{"formula": "β-Al2TiO5", "sg": "Cmcm", "case": "-1.2% biaxial strain in the (001) plane", "xc": "r²SCAN", "hole effective mass mh* harmonically averaged over directions [m0]": 1.115, "strain energy [meV per atom]": 4.034, "mean in-plane normal stress in the tension-positive convention [GPa]": -5.087}